First-principles data

formula, system, theory, remark, result
amorphous In-Ga-Zn oxide (In:Ga:Zn = 1:2:1), "H atom (of a hydroxyl; nearest O at 1.003 and 1.60 Å; its O has Ga at 1.89 Å (which has 4 O), In at 2.31 Å (6 O)) at interstitial H (charge -1; as a hydroxyl; nearest metals Ga at 2.3 Å, In at 2.5 Å, Ga at 2.6 Å, In at 2.8 Å and Ga at 2.9 Å)", r²SCAN, "such values missed their lab check, which had only other elements; a learned potential made the glass; it may ionize in a larger cell; metals trap two of the electrons, and in HSE06 such forms are almost never as stable as charge +1; includes a lasting rearrangement of the glass", C_Q (e²qQ/h) of ²H 0.182 MHz; quadrupolar asymmetry parameter ηQ 0.17
interstitial molecular O2 in low-density amorphous InGaZnO4 (ρ = 5.24 g/cm³), "at a site beside a void where it rests at charge 0 as a triplet O2 molecule, with O bonded to no metal, and O bonded to no metal", HSE06 (relaxed in HSE06), "a learned potential made the glass; not checked against measurements, and a related check on crystals missed; one site in one model", correlation energy U including structural relaxation -0.10 eV
gaseous AlMe2(PH3), name: dimethyl(phosphine)aluminium, ωB97M-V//ωB97X-D3(BJ), -, weight of Al-centered 3p orbitals in the vertical-ionization hole orbital 46 %; weight of Al-centered 3s orbitals in the vertical-ionization hole orbital 19 %; weight of H-centered 1s orbitals in the vertical-ionization hole orbital 12 %; weight of C-centered 2p orbitals in the vertical-ionization hole orbital 7 %; weight of P-centered 3p orbitals in the vertical-ionization hole orbital 4 %; vacated-MO fraction outside the free atoms' occupied AO shells (vertical ionization) 9 %
the aqueous oxidation of the Si-H bond of Si(OSiH3)2(SiH3)-H (a cluster model of silicon's native oxide) by HO2⁻, "3 further explicit waters, etchant at 1 mol/L, multistep oxidation", ωB97M-V/C-PCM//B3LYP-D4, this method missed its lab check, Gibbs free energy of association of the separated reactants into the reactant complex at 25 °C 33.3 kJ/mol; ΔG of the adduct intermediate with respect to the separate reactants at 25 °C -16.6 kJ/mol; ΔG(25 °C) for separated reactants → TS2 (Si–H and O–O cleavage with H–O formation and H transfer) 44.4 kJ/mol; ΔGPC relative to isolated reactants (T = 25 °C) -466.7 kJ/mol
dissociative electron attachment to gas-phase AsHBr yielding H⁻ and AsBr, -, ωB97M-V//ωB97X-D3(BJ), not checked against measurements, thermochemical threshold Eth(0 K) 1.99 eV
gaseous MoMeCl, name: chloro(methyl)molybdenum, ωB97M-V without VV10//ωB97X-D3(BJ), not checked against measurements, static isotropic electronic polarizability α_iso 11.5 Å^3
the reaction Rh(acac)(cod)* → Rh(cyclo[CH2CH2CHCHCH2CHCHCH])(acac)* + H* on Rh(111) precovered with 10.2 Si per nm², "1.57 nm² cell, acac: acetylacetonate, cod: 1,5-cyclooctadiene", RPBE//rev-vdW-DF2, "a bond is so stretched that an adsorbate may be little more than its pieces; an adsorbed state may be short-lived; the barrier may be far too high, as the path may not begin at the reactant's lowest pose; the surface itself rearranges; only an estimate, as no saddle converged", Ea from the adsorbed reactant 1.48 eV
amorphous Ga-Zn-O with Ga:Zn = 5:1, "Ga atom (neighbours O at 1.87, 1.94, 2.02 and 2.04 Å; H at 1.68 Å; nearest metal Ga at 3.02 Å; 1.68 Å from the defect) at an O vacancy holding one H (charge 0; as H on metal; the missing O was bonded to 3 Ga; nearest metals Ga at 1.5 Å, Ga at 1.8 Å, Ga at 2.1 Å, Ga at 3.2 Å and Ga at 3.7 Å)", r²SCAN, not checked against measurements; a learned potential made the glass; this method's Ga and In couplings were 30 to 70% too small in two measured radicals; the isotropic part lacks core polarization; this form is never the stable one in HSE06, Fermi contact term of the ⁶⁹Ga nucleus 422 MHz; ⁶⁹Ga hyperfine tensor principal component with the smallest absolute value 397 MHz; principal ⁶⁹Ga HFCC (middle in magnitude) 398 MHz; gallium-69 principal hyperfine parameter A of largest magnitude 470 MHz